Calculated properties

Task: estimate the r²SCAN result for Rh migration by the vacancy mechanism in Ti (space group P63/mmc) (on Ti's site, paired with a vacancy of Ti).
Answer: μ(Rh) at the transition state 0 μB, defect relaxation volume in the saddle-point configuration -12.3 Å³ and closest Rh-Ti contact in the saddle-point configuration 2.33 Å